| formula | space group | functional | result |
|---|---|---|---|
| Ac2CdMnO6 (actinium cadmium manganese oxide) | C2/m | r2SCAN+U | zz component of the Ac electric-field-gradient tensor in its principal axis system 21.3 ×10²¹ V/m²; (Vxx − Vyy)/Vzz at the Ac site 1 |
| RbK2TlI4 (rubidium potassium thallium iodide) | P2/m | r2SCAN+rVV10 | zz component of the Rb electric-field-gradient tensor in its principal axis system -0.33 ×10²¹ V/m²; (Vxx − Vyy)/Vzz at the Rb site 0.91; magnitude of the Rb quadrupole coupling constant 1.07 MHz; highest nuclear quadrupole resonance frequency of rubidium 0.605 MHz; zz component of the Tl electric-field-gradient tensor in its principal axis system -0.87 ×10²¹ V/m²; (Vxx − Vyy)/Vzz at the Tl site 0.53 |
| ScCu3 | Pm-3n | r2SCAN | zz component of the Sc electric-field-gradient tensor in its principal axis system 0.00 ×10²¹ V/m²; zz component of the Cu electric-field-gradient tensor in its principal axis system -3.34 ×10²¹ V/m²; (Vxx − Vyy)/Vzz at the Cu site 0.00; magnitude of the Cu quadrupole coupling constant 17.7 MHz; highest nuclear quadrupole resonance frequency of copper 8.87 MHz |
| TaNb2Mn | I4/mmm | r2SCAN | zz component of the Ta electric-field-gradient tensor in its principal axis system 4.79 ×10²¹ V/m²; (Vxx − Vyy)/Vzz at the Ta site 0.00; magnitude of the Ta quadrupole coupling constant 367 MHz; highest nuclear quadrupole resonance frequency of tantalum 78.7 MHz; zz component of the Mn electric-field-gradient tensor in its principal axis system -3.29 ×10²¹ V/m²; (Vxx − Vyy)/Vzz at the Mn site 0.00 |